| Formula | Space group | System | Method | Magnetic moment per atom [Bohr magnetons per atom] |
|---|---|---|---|---|
| tetragonal Li2MnSe4Si | I-42m | under biaxial strain of +2.25% in the (001) plane, other dimensions fixed | DFT-HSE06 | 0.6 |